DFT results

PET-OMat-S (machine-learned potential) predicts that SnMg2F6 (P-62m) (+1% strain along [0001], no Poisson relaxation) has a strain energy of 0.432 meV/atom and a σ_uniaxial (tensile > 0) of 0.970 GPa.
GFN1-xTB (tight binding) gives CoNi3Si4 (Pmc2_1) (under biaxial strain of -1.5% in the (001) plane) (remark: doubtful: it relaxed to a cell whose proportions differ from the given one's by over 8%) a strain energy of 2.427 meV/atom and a direction-averaged in-plane stress σ_ip (positive for tension) of -2.218 GPa.
PET-MAD-S 1.6 (machine-learned potential) predicts that In2ZnSiO4 (C2/m) (+1.5% biaxial strain in the (001) plane) has a strain energy of 5.437 meV/atom and a direction-averaged in-plane stress σ_ip (positive for tension) of 4.778 GPa.
PET-OMat-S (machine-learned potential) predicts that Re3Pt12Cu (P4/mmm) (+3% shear, axes [001] and [100]) has a strain energy of 4.583 meV/atom and a shear stress of 3.189 GPa.